Calculated properties

| Formula | Case | Functional | Remark | Result |
|---|---|---|---|---|
| Sc on S's site in free-standing monolayer 2H-MoS2 | - | rev-vdW-DF2 | not checked against measurements | ΔHf (q = 0) from hcp Sc and α-S 1.78 eV |
| breaking of the Si-N bond by F⁻(aq) in silicon nitride modeled as the cluster Si(NH2)3-NH2 | extra explicit waters: 6, etchant: 1 M, mechanism: associative | LC-ωPBE-D3(BJ)/SMD//B3LYP-D4 | this method missed its lab check; ωB97M-V's Si-N barriers are far below those from measured etch rates | Gibbs free energy barrier at 25 °C (largest rise from the reactants or any preceding minimum) 44.0 kJ mol⁻¹; log10(k_Eyring/s⁻¹) per bond at 25 °C with 1 mol/L etchant 5.1 |
| gaseous RhI3 | name: rhodium triiodide | binary-encounter-Bethe (BEB) theory on G0W0 levels//ωB97X-D3(BJ) | not checked against measurements; a ground state's spin is unsure | total electron ionization (EI) cross-section maximum 22.8 Å²; electron energy at which the ionization cross section peaks 59 eV |
| amorphous indium gallium zinc oxide with an atomic ratio of In:Ga:Zn = 2:1:3 | O atom (bonded to 1 In, 1 Ga and 1 Zn; 3.34 Å from the defect) at an O vacancy (charge +2; the missing O was bonded to 2 In and 2 Zn; nearest metals In at 2.4 Å, In at 2.4 Å, Zn at 2.6 Å, Zn at 3.4 Å and Zn at 3.5 Å) | HSE06 on r²SCAN geometries | such values missed their lab check; a learned potential made the glass | nuclear quadrupole coupling constant C_Q of ¹⁷O 3.40 MHz |